[DFT-PBEsol] (101) surface of α-cristobalite SiO₂ with 4.9 Q³ silanols/nm², band of the rock of CH3 bonded to Si (mixed with the antisymmetric Si-C stretch of CH3 bonded to Si; motion of the slab's own bonds; the 3rd highest in wavenumber of 3 such; 2 modes per cell) at the reacting site before the step O-SiMe3* + SiH(NMe2)3 → O-SiH(NMe2)2* + SiMe3(NMe2) (earlier: SiMe3(NMe2) binds at O-H and loses NMe2 as HNMe2), 1.6 nm² cell (remark: such values missed their lab check in r2SCAN+rVV10; less sure, as it couples to atoms that were held): intensity-weighted harmonic frequency ΣI_iω_i/ΣI_i = 641 cm^-1
[r2SCAN+rVV10] (001) face of silicon (2×1 structure, rest of the surface covered with H), band of the Si-Cl stretch of Cl bonded to Si (one mode per cell) at the reacting site after the step BCl3(g) → BCl2* + Cl* (at the two atoms of one dimer (bare Si and bare Si)), 2.4 nm² cell (remark: the product may have lower forms): ν̃_harm = 524 cm^-1